According to vdW-DF2, LaGaTe$_{3}$ (P3m1) has a volume of 41 Å³/atom. In the lab, bulk MgTe (phase not stated) shows a band gap of 3.6 eV. At the PBE0@PBE level, the (110) facet of rock-salt MgTe (d$_{slab}$ = 16.7 Å) shows a calculated band gap of 1.8 eV. According to r²SCAN, Zr6CN5 (P2/m) has a density of states within about 0.4 eV of the Fermi level of 0.290 states/eV per atom. According to PBE+D3(BJ), HfSnSe2Te2 (Pm) has a formation energy of -0.6 eV/atom. According to PBEsol, a Ga atom occupying a Si lattice site in ZnSiO$_{3}$ (R32) (site fraction 1/8) has a lattice constant a of 4.933 Å, a lattice constant c of 12.88 Å, a mean distance from the doped site to its 6 nearest neighbours of 1.990 Å and a change in volume per atom of 1.499 %. According to PBEsol, FeMoSi$_{2}$ (P2$_{1}$) has a shortest distance between two atoms of 2.256 Å. At the SevenNet-l3i5 (machine-learned potential) level, V$_{4}$Co$_{2}$Ni$_{2}$Si$_{3}$Ge (Fmm2) shows a transverse speed of sound in a polycrystal of 2.682 km/s and an elastic Debye temperature of 378.4 K. According to PBEsol, neutral interstitial H in TaCu (R$\bar{3}$m) (32 atoms per supercell) has a density of states within about 0.4 eV of the Fermi level of 0.716 states/eV per atom. According to revPBE, the (110) facet of ScInN$_{2}$ (P4/mmm) (d$_{slab}$ = 4.6 Å) has an ionization potential of 3.6 eV. According to PBE0@PBE, a two-dimensional structure of Mo2SSeTe2 (remark: doubtful) has an electron affinity of 3.8 eV. At the rSCAN level, α-W shows a density of states within about 0.4 eV of the Fermi level of 0.423 states/eV per atom. In experiments on InP (F-43m), the bulk modulus is 71.1 GPa (zincblende, ultrasonic). At the r²SCAN level, cubic InP (F$\bar{4}$3m) shows a bulk modulus of 68 GPa. At the r2SCAN+rVV10 level, a two-dimensional (2D) nanosheet of W$_{2}$S$_{3}$Te (Pmc2$_{1}$) (1 monolayer) shows an electron effective mass of 0.44 m_e. According to HSE06@PBE, AgAlCl$_{4}$ (C2/m) has a calculated smallest direct gap of 4.717 eV. At the r²SCAN level, TaNbTiVSe$_{8}$ (P$\bar{1}$) (remark: doubtful: it includes the strain energy of another functional's geometry) shows a formation energy of -0.9 eV/atom. According to SevenNet-l3i5 (machine-learned potential), Mg4ZnCd2O7 (Cm) has a transverse speed of sound in a polycrystal of 3.530 km/s and an elastic Debye temperature of 528.0 K. According to r²SCAN, the (100) surface of WAs2 (C2/m) (8.0 Å film) (remark: doubtful: it includes the strain energy of another functional's geometry) has a surface energy of 1.3 J/m2. At the r²SCAN level, the (110) surface of AgNiAl (I4mm) (6.4 Å film) shows a work function of 4.6 eV. At the LDA level, As substituting for Se (site 1 of 2) in Mo2SSe2Te (P3m1) (1 in 8) (remark: doubtful: it includes the strain energy of another functional's geometry) shows a substitution energy of 1.3 eV. At the PBEsol+D3(BJ) level, the (100) facet of MgGaN (P4/nmm) (d$_{slab}$ = 4.8 Å) (remark: doubtful: it includes the strain energy of another functional's geometry) shows a surface energy of 2.0 J/m2. At the SevenNet-0 (machine-learned potential) level, the (100) facet of RuCo$_{6}$ (C2/m) (d$_{slab}$ = 11.7 Å) shows a surface energy of 2.4 J/m2. According to r²SCAN, a neutral Ir vacancy (site 1 of 2) in PaIr3 (P4/mmm) (under +2.4% of biaxial strain in the (001) plane, 32-atom cell, Ir-rich) (remark: doubtful: it includes the strain energy of another functional's geometry) has a formation energy of 2.0 eV. According to LDA, the neutral Ni vacancy in NiB (Cmcm) (24 atoms per supercell) has a density of states within about 0.4 eV of the Fermi level of 0.320 states/eV per atom. According to PBE, the neutral Pt vacancy (site 3 of 4) in Pt$_{4}$SiGe$_{3}$ (Pm) (32-atom simulation cell, with respect to the elemental phases) (remark: doubtful: it includes the strain energy of another functional's geometry) has a formation energy of 1.1 eV.